Compound, Case, Functional, Reacting Hf-N distance at the transition state [Å], Reacting Hf-Cu distance at the transition state [Å], Reacting N-Cu distance at the transition state [Å]
bare Cu(100) surface, "reaction Hf(NMe2)4 → Hf(NMe2)3* + NMe2* (Hf(NMe2)4 = tetrakis(dimethylamido)hafnium) at a full inhibitor layer of aniline (bound by aniline → C6H6N* + ½ H2; 3.9 per nm²), less one molecule per cell,, 1.01 nm² cell", r²SCAN+rVV10, 3.20, 3.54, 2.33